Simulation summary

an O vacancy with added F near the interface of amorphous La2O3 on amorphous HfO2 (0.5 Å into the amorphous HfO2 from interface 1) was studied in r2SCAN (remark: one site in one model; a lower structure may be missing; not checked against measurements), where its F binding energy relative to interstitial F 5.8 Å into a-HfO2, positive if bound, EF at the VBM of a-La2O3 equals 1.99 eV and its F dissociation energy to interstitial F 5.8 Å into a-HfO2, EF at mid-gap of a-La2O3 equals 1.99 eV.